Calculated properties

r²SCAN+rVV10 run on Ce-doped tetragonal ZrO₂ (P42/nmc) with 6.25% of the cation sites substituted, film constrained in plane to the (111) net of the polar phase, biaxially strained by 0%, own lowest-energy orientation, alloy modeled by one Zr₃₀Ce₂O₆₄ SQS finished: mean Bader charge of Ce = 2.42 e, mean Bader charge of Zr = 2.70 e, mean Bader charge of O = -1.34 e
r²SCAN+rVV10 run on freestanding (100)-oriented monoclinic ZrO₂ (P21/c) thin film with a thickness of 6 cation layers, both in-plane lattice parameters strained by +1.5%, bare faces (remark: not checked against measurements) finished: mean bond length of O bound to 2 cations (at the surface) = 1.98 Å, mean Bader charge of O bound to 2 cations (at the surface) = -1.21 e, mean bond length of O bound to 4 cations (at the surface) = 2.27 Å, mean Bader charge of O bound to 4 cations (at the surface) = -1.39 e
HSE06 on r²SCAN geometries run on amorphous InGaZnO4, Zn atom (bonded to 4 O; 2.73 Å from the defect) at interstitial H (charge -1; as H on metal; nearest metals Zn at 1.7 Å, Ga at 1.7 Å, Zn at 2.7 Å, Ga at 3.2 Å and Ga at 3.2 Å) (remark: such values missed their lab check; a learned potential made the glass; usually not the lowest form at this charge) finished: quadrupole coupling C_Q of ⁶⁷Zn = -21.8 MHz
HSE06-D3(BJ)//r²SCAN+rVV10 run on methyl-functionalized amorphous SiO₂ (model of SiOCH) with 2.8 Si-CH₃/nm² and 1.4 OH/nm², reaction OH* + Hhfac → hfac* + H2O (Hhfac = hexafluoroacetylacetone (enol)), surface cell area 1.45 nm² (remark: r2SCAN+rVV10 missed its lab check on barriers; one patch of a glass that a learned potential made; the slab may have a lower form) finished: activation barrier (from the adsorbed state) = 1.20 eV, transition-state energy (relative to the separated reactants) = 0.41 eV
RPBE//r²SCAN+rVV10 run on silicon (100) surface in the 2×1 reconstruction with one hydrogen atom at each end of every dimer, etch step (*Si)SiBr3 → *SiBr + SiBr2(g) (SiBr2 leaving; once the site has reacted with 2 HBr), cell area 1.18 nm² (remark: r2SCAN+rVV10 missed its lab check on barriers; may include the relief of strain in an etched pit; the saddle may be that of another motion) finished: reverse barrier (from the adsorbed products) = 0.46 eV
B2GP-PLYP-D3(BJ)//ωB97X-D3(BJ) run on electron-induced dipolar dissociation (DD) of an isolated BO molecule into B⁺ and O⁻ (remark: not checked against measurements) finished: thermochemical threshold energy at 0 K = 15.40 eV
ωB97M-V//ωB97X-D3(BJ) run on gas-phase dissociative electron attachment e⁻ + AlHMeCl → AlMeCl + H⁻ (remark: not checked against measurements) finished: thermochemical threshold energy at 0 K = 2.87 eV
HSE06 hybrid DFT run on 4H-SiC in P63mc, B on C's site next to F on C's site, 4H polytype, charge +1, spin 1/2, on the quasi-cubic site of C and the quasi-cubic site of C, about C1 symmetry, nucleus: B with 4 Si at 1.87 to 1.96 Å, part of the defect, 4.9 Å from the atom with the most spin (remark: this charge is never the stable one; in a test radical the isotropic part was over 25% off the all-electron value) finished: principal ¹¹B hyperfine value (smallest in size) = 1.49 MHz, principal ¹¹B hyperfine value (middle in size) = -2.47 MHz, principal ¹¹B hyperfine value (largest in size) = -2.74 MHz, core-polarization part of the isotropic ¹¹B hyperfine coupling = -1.17 MHz
HSE06 hybrid DFT run on interstitial H near the interface of amorphous ZrO2 on amorphous Al2O3, 2.7 Å into the amorphous Al2O3 from interface 1, bonded to 1 O at charge +1, bonded to 1 Al at charge -1 (remark: one site in one model) finished: net spin moment (charge state +1) = 0.00 μB, length of the H atom's shortest bond, to O (charge state +1) = 1.015 Å, intrinsic atomic orbital (IAO) charge of the H atom (charge state +1) = 0.38 e
r²SCAN+rVV10 run on clean (110) face of GaSb, reaction Be (adatom) + Ga (top layer) → Be (top layer) + Ga (adatom) (an adatom's exchange into the top layer), 1.58 nm² supercell finished: zero-point correction to the activation barrier = -0.01 eV, zero-point correction to the reaction energy = 0.00 eV
transition-state theory on rev-vdW-DF2//r²SCAN+rVV10 run on bare Ru(0001), reaction SiMe2(tBu)(NMe2) → C8H20NSi* + H* (by C-H scission; SiMe2(tBu)(NMe2) = (tert-butyl)(dimethylamino)dimethylsilane), 1.01 nm² cell, gas at 10 Pa (remark: this method missed its lab check on sticking probabilities; assumes that the H is carried off) finished: log10 of the net rate per site in s⁻¹, ignoring competing reactions (150 °C) = 4.3, log10 of the net rate per site in s⁻¹, ignoring competing reactions (250 °C) = 3.6, log10 of the net rate per site in s⁻¹, ignoring competing reactions (350 °C) = 2.6, log10 of the net rate per site in s⁻¹, ignoring competing reactions (450 °C) = 1.8
transition-state theory on rev-vdW-DF2//r²SCAN+rVV10 run on amorphous Si₃N₄ with 4.3×10¹⁴ cm⁻² NH₂ and 4.3×10¹⁴ cm⁻² NH, reaction N-H* + Hf(OtBu)4 → N-Hf(OtBu)3* + tBuOH (Hf(OtBu)4 = tetrakis(tert-butoxo)hafnium) at a full inhibitor layer of acetic acid (bound by AcOH + NH2* → C2H3O2* + NH3; 4.3 per nm²), supercell area 1.16 nm², p_gas = 10 Pa (remark: not checked against measurements; crowded by its periodic images; from a constrained structure, not a true saddle; its edge-sharing tetrahedra may be unusually reactive; one patch of a glass that a learned potential made; the slab has a lower form; with estimated vibrations) finished: log10 of the net rate per site in s⁻¹, ignoring competing reactions (150 °C) = -30.4, log10 of the net rate per site in s⁻¹, ignoring competing reactions (250 °C) = -26.0, log10 of the net rate per site in s⁻¹, ignoring competing reactions (350 °C) = -22.9